Computed values

We ran PBEsol+D3 on BaCaSbH (P6_3mc) and found that its atomic volume is 30.6 Å³/atom.